Computed values

crystal & symmetry & case & method & remark & result & measured \\
\hline
Hf$_{2}$Se$_{3}$Te$_{3}$Zr & Cm & -1% uniaxial deformation along [010] & vdW-DF2 & - & density of states N(E) averaged over approximately E$_{F}$ ± 0.2 eV 0.188 states/eV per atom & - \\
BaSrTi2O6 & Fm-3m & +1.5% biaxial strain in the (111) plane, other dimensions held & GGA-PBEsol & - & strain energy E$_{s}$ 6.789 meV/atom; average in-plane stress (tensile positive) 6.217 GPa & - \\
Au$_{2}$FeNi & P4/mmm & - & EAM (force field) & not the ground state; without LO-TO splitting & highest Γ-point phonon frequency 204 cm⁻¹ & - \\
AsNiP$_{3}$ & P-1 & - & GGA-PBE & - & formation enthalpy -0.16 eV per atom & - \\
Rb4Pd3Ni3S8 & C2 & -1% biaxial strain in the (001) plane & r²SCAN+rVV10 & - & electron band mass 1.11 mₑ & - \\
Bi$_{2}$CoIn$_{2}$Ni & R3m & +0.75% uniaxial deformation along [0001] & GGA-PBEsol & - & density of states N(E) averaged over approximately E$_{F}$ ± 0.2 eV 0.705 states/eV per atom; strain energy E$_{s}$ 0.151 meV/atom; uniaxial normal stress (compression negative) 0.312 GPa & - \\
O$_{6}$Pb$_{2}$RuTa & P4/mmm & - & DFT-LDA & - & magnetic moment 0.08 Bohr magnetons per atom & - \\
C$_{2}$Co$_{3}$Mg$_{2}$Ni$_{3}$ & P-4m2 & - & DFT-LDA & - & lattice parameter along the a axis 3.709 angstrom; c-axis length 7.449 angstrom; density ρ 6.895 g/cc; mean nearest-neighbor separation 2.007 angstrom & - \\
Ba$_{2}$O$_{6}$SnTi & P4/mmm & +0.5% uniaxial deformation along [100] & GGA-PBEsol & - & c-axis length 8.088 angstrom; density ρ 6.642 g/cc; mean nearest-neighbor separation 2.166 angstrom; minimum first-shell distance around O 1.944 angstrom; distance from oxygen to the furthest atom in its first coordination sphere 2.099 angstrom; strain averaged over the two transverse directions -0.123 % & - \\
AgSe$_{3}$Tl$_{5}$ & P-62m & - & PET-OMat-S (machine-learned potential) & without LO-TO splitting & highest Γ-point phonon frequency 163 cm⁻¹ & - \\
FeLi$_{2}$Te$_{2}$ & P-4m2 & +1% biaxial strain parallel to (001), zero out-of-plane strain & GGA-PBE & not the ground state & magnetic moment 0.80 Bohr magnetons per atom & - \\
KH2PO3S & Cm & - & rSCAN & - & m$_{h}$* (harmonic average over directions) 6.848 mₑ & - \\
Heusler CuNi$_{2}$Sn & - & +2.4% uniaxial deformation along [111] & PBEsol+SOC & - & density of states N(E) averaged over approximately E$_{F}$ ± 0.2 eV 0.581 states/eV per atom; average band velocity magnitude at E$_{F}$ 5.850 10⁵ m/s & - \\
AgO$_{2}$Y & P6$_{3}$/mmc & - & GGA-PBE & without LO-TO splitting & highest Γ-point phonon frequency 621 cm⁻¹ & - \\
Na6NI3 & Fm-3m & - & GGA-PBEsol & - & volume per atom 29.9 Å3/atom & - \\
gallium(II) sulfide & P6$_{3}$mc & - & HSE06@PBE & - & computed band gap 2.22 eV & GaS (β): band gap 2.5 eV (indirect) \\
Si11C & Pm & -1% biaxial strain in the (001) plane & DFT-LDA & - & density of states N(E) averaged over approximately E$_{F}$ ± 0.4 eV 0.066 states/eV per atom & - \\
ordered Sn$_{0.5}$Ge$_{0.5}$Te$_{2}$ & Cmc2$_{1}$ & (010) plane strained biaxially by +1.5% & DFT-LDA & - & density of states N(E) averaged over approximately E$_{F}$ ± 0.4 eV 0.430 states/eV per atom & - \\
Mg$_{6}$O$_{5}$S & P2/m & - & GGA-PBEsol & - & formation enthalpy -2.43 eV per atom & - \\
CrCo2Al & Fm-3m & +2.4% biaxial strain in the (001) plane & GGA-PBEsol & - & magnetic moment 0.75 Bohr magnetons per atom & unstrained CrCo2Al (Fm-3m): saturation moment per atom 0.325 μB (approximate value, sample possibly site-disordered) \\
MoReSe4 & - & sheet, +2.25% uniaxial strain along a shortest lattice vector, other dimensions held & optB88-vdW & - & density of states N(E) averaged over approximately E$_{F}$ ± 0.2 eV 0.574 states/eV per atom & - \\
Ni & Fm-3m & - & DFT-LDA & - & magnetic moment 0.59 Bohr magnetons per atom & saturation moment per atom 0.61 μB (fcc, 298 K) \\
LaRu3Pb2 & P6/mmm & at 3 GPa & GGA-PBEsol & - & lattice parameter along the a axis 5.753 angstrom; c-axis length 4.208 angstrom; density ρ 11.79 g/cc; mean nearest-neighbor separation 2.787 angstrom; minimum first-shell distance around Ru 2.681 angstrom; distance from ruthenium to the furthest atom in its first coordination sphere 2.877 angstrom & - \\
W2Se3S & - & sheet, +1% biaxial strain in its plane & GGA-PBEsol & - & mean nearest-neighbor separation 2.466 angstrom; z$_{max}$ − z$_{min}$ of the atomic positions 3.374 angstrom; minimum first-shell distance around S 2.402 angstrom; distance from sulfur to the furthest atom in its first coordination sphere 2.410 angstrom & - \\